Formula  Symmetry  Functional  Result
Ca<sub>2</sub>FeN<sub>2</sub>  No. 12  r²SCAN  formation energy -0.90 eV per atom
Y3Ni2PtIn3  P-62m  r²SCAN  V<sub>zz</sub>(Y) -0.64 ×10²¹ V/m²; η of the EFG at Y 0.42; V<sub>zz</sub>(Ni) 6.82 ×10²¹ V/m²; η of the EFG at Ni 0.00; magnitude of C<sub>Q</sub>(Ni) 26.7 MHz; highest-frequency Ni NQR line 13.4 MHz
Tl<sub>2</sub>ScF<sub>5</sub>  No. 15  r²SCAN  electron band mass 0.61 m_e
NbW  No. 227  r²SCAN  ε<sub>2</sub>^inter(0.5 eV) 53; ε<sub>2</sub>^inter(0.75 eV) 35; ε<sub>2</sub>^inter(1 eV) 20; ε<sub>2</sub>^inter(1.25 eV) 19; ε<sub>2</sub>^inter(1.5 eV) 23; ε<sub>2</sub>^inter(2 eV) 22
K<sub>2</sub>Ag<sub>2</sub>SnSe<sub>4</sub>  No. 13  r²SCAN+rVV10  formation energy -0.75 eV per atom
Ca3Rh2Ge4  C2/m  r²SCAN  ε<sub>2</sub>^inter(0.5 eV) 37; ε<sub>2</sub>^inter(0.75 eV) 29; ε<sub>2</sub>^inter(1 eV) 28; ε<sub>2</sub>^inter(1.25 eV) 22; ε<sub>2</sub>^inter(1.5 eV) 16; ε<sub>2</sub>^inter(2 eV) 16
Sc5Te6  C2/m  r²SCAN+rVV10  PDOS(E<sub>F</sub>) of scandium 3d orbitals per eV per atom of Sc 1.11; PDOS(E<sub>F</sub>) of tellurium 5s orbitals per eV per atom of Te 0.004; PDOS(E<sub>F</sub>) of tellurium 5p orbitals per eV per atom of Te 0.074
La<sub>3</sub>IrGa<sub>3</sub>Sn<sub>2</sub>  No. 189  r²SCAN  average QTAIM charge of La 1.39 e; average QTAIM charge of Ir -1.49 e; average QTAIM charge of Ga -0.08 e; average QTAIM charge of Sn -1.22 e
Mg3Pd3Ga2  Cmcm  r²SCAN  ε<sub>2</sub>^inter(0.5 eV) 116; ε<sub>2</sub>^inter(0.75 eV) 68; ε<sub>2</sub>^inter(1 eV) 47; ε<sub>2</sub>^inter(1.25 eV) 26; ε<sub>2</sub>^inter(1.5 eV) 18; ε<sub>2</sub>^inter(2 eV) 9.2
Y<sub>2</sub>InS  No. 160  r²SCAN+rVV10  ε<sub>2</sub>^inter(3 eV) 8.1; ε<sub>2</sub>^inter(5 eV) 7.1
Ca3YS4  Cmmm  r²SCAN  reflectance dip wavelength 670 nm; reflectivity at the dip wavelength 2 %
Y2W2Si2C  C2/m  r²SCAN  bulk elastic modulus 155 GPa
CaIn<sub>2</sub>F<sub>6</sub>  No. 15  HSE  theoretical bandgap energy 4.02 eV
ZnPu<sub>2</sub>F<sub>8</sub>  No. 12  r²SCAN  theoretical bandgap energy 1.02 eV
La<sub>2</sub>Rh  No. 62  r²SCAN  theoretical bandgap energy 0.00 eV
UPtGe  No. 44  r²SCAN  PDOS(E<sub>F</sub>) of uranium 6d orbitals per eV per atom of U 0.32; PDOS(E<sub>F</sub>) of uranium 5f orbitals per eV per atom of U 0.77; PDOS(E<sub>F</sub>) of platinum 5d orbitals per eV per atom of Pt 0.11; PDOS(E<sub>F</sub>) of germanium 4s orbitals per eV per atom of Ge 0.014; PDOS(E<sub>F</sub>) of germanium 4p orbitals per eV per atom of Ge 0.13